Simulation summary

r2SCAN run on Y₂Ir₄GaSi₃ (P-4m2) finished: theoretical band gap including spin-orbit coupling = 0.00 eV
r2SCAN run on Ba₂TiIrO₆ (Fm-3m) finished: wavelength of the reflectance dip = 490 nm, reflectance at the dip minimum = 26 %
r2SCAN run on Y₆ScMg₅ (Immm) finished: incompressibility = 43 GPa
r2SCAN run on Li₄SnRuO₆ (C2) finished: site-projected magnetic moment of Ru = 1.15 Bohr magnetons
r2SCAN run on BaMgAuAl₂ (Imm2) finished: unscreened intraband plasma energy = 4.35 eV, minimum principal-axis bare plasma energy ħω_p,min = 4.01 eV, position of the lowest plasmon resonance = 10.94 eV, plasmonic quality factor −ε1/ε2 at 633 nm = 0.17, total solar absorptance of an opaque surface = 39 %, luminous transmittance T_lum for a 10 nm thin film = 24 %
r2SCAN+rVV10 run on AgInZrTe₃ (P2₁/m) finished: G = 17.0 GPa, elastic modulus = 43.4 GPa, Poisson's ratio ν = 0.28, density = 6.62 g cm⁻³, K = 31.9 GPa, elastic anisotropy (universal index) = 1.7
r2SCAN run on Mn2RhAu6 (C2/m) finished: maximum ρλ over the transport axes = 23.6 ×10⁻¹⁶ Ω m²
r2SCAN+rVV10 run on CeOI₂ (R3m) finished: splitting of the top two valence bands = 0.00 eV
HSE06 run on LiTbTe₂ (P-3m1) (remark: 4f levels left out) finished: theoretical VBM–CBM gap = 1.5 eV
r2SCAN+rVV10 run on KHSO₅·H₂O (C2/c) finished: electron effective mass = 5.70 mₑ
r2SCAN+U+rVV10 run on K3Tl3VBr8 (R-3m) finished: avg. spin mag. moment per V (own + induced) = 3 Bohr magnetons
HSE06 run on KBa₂Cr₂F₁₁ (I4/mmm) finished: largest unsigned sphere-projected magnetic moment among chromium sites = 2.40 Bohr magnetons
r2SCAN+rVV10 run on Ta2Se3S6 (P-1) finished: convex hull distance ΔE_hull = 86 meV atom⁻¹, energy of cohesion = 4.55 eV atom⁻¹, density = 4.68 g cm⁻³, ΔHf (incl. SOC) = -0.613 eV atom⁻¹
r2SCAN run on Sr₅Ga₂Ge (I4/mcm) finished: G = 15.2 GPa, elastic modulus = 38.7 GPa, Poisson's ratio ν = 0.27, density = 3.96 g cm⁻³, K = 28.2 GPa, elastic anisotropy (universal index) = 0.85
r2SCAN run on Zr₆Tl₂H (Fm-3m) finished: nearest-neighbour Zr–H distance = 2.25 angstrom, nearest-neighbour Zr–Tl distance = 3.17 angstrom
r2SCAN run on Hf3Pd12Zn (P4/mmm) (remark: metallic, and in good metals electrons carry most of the heat) finished: Pugh's ductility index (B/G) = 2.33, longitudinal elastic wave velocity (vl) = 4.80 km s⁻¹, speed of sound (transverse waves) = 2.51 km s⁻¹, average sound velocity = 2.81 km s⁻¹, θD = 335 K, κL,min = 0.88 W/mK
r2SCAN run on PdPtAuBi (F-43m) finished: interband contribution to ε2 at 0.5 eV = 25, interband contribution to ε2 at 0.75 eV = 69, interband contribution to ε2 at 1 eV = 33, interband contribution to ε2 at 1.25 eV = 16, interband contribution to ε2 at 1.5 eV = 11, interband contribution to ε2 at 2 eV = 27
r2SCAN run on Y₂MgNi₂ (Cmmm) finished: wavelength of the reflectance dip = 420 nm, reflectance at the dip minimum = 51 %
r2SCAN run on Ti3PdZn6 (P21/m) finished: magnetization M = 0.0 μB/atom
r2SCAN+rVV10 run on K₃TiCl₇ (Cm) finished: volume per atom = 28 Å³/atom
r2SCAN run on SrAgZnGe₂ (I-4m2) finished: C_abs/V of a small sphere in water (400–700 nm) = 12 μm²/μm³, C_abs/V of a small sphere in water (700–1350 nm) = 9.1 μm²/μm³
r2SCAN run on Ag₂MnPuO₆ (R-3) finished: effective mass of electrons in the (001) plane = 2.3 mₑ, me*[001] = 2.0 mₑ
r2SCAN run on Ba₂PtAg (P2₁/m) finished: unscreened intraband plasma energy = 3.34 eV, minimum principal-axis bare plasma energy ħω_p,min = 3.02 eV, position of the lowest plasmon resonance = 5.95 eV, plasmonic quality factor −ε1/ε2 at 633 nm = 0.01, total solar absorptance of an opaque surface = 55 %, luminous transmittance T_lum for a 10 nm thin film = 43 %
r2SCAN shifted to the HSE06 gap with spin–orbit coupling run on Ag₂AtF·H₂O (P2₁) finished: static refractive index n(0) = 2.35, electronic contribution to the dielectric constant = 5.53, real refractive index (589 nm) = 2.41, double refraction at long wavelengths = 0.538, refractive-index anisotropy at 589 nm = 0.631, direct absorption edge (α = 1 μm⁻¹) = 1.14 eV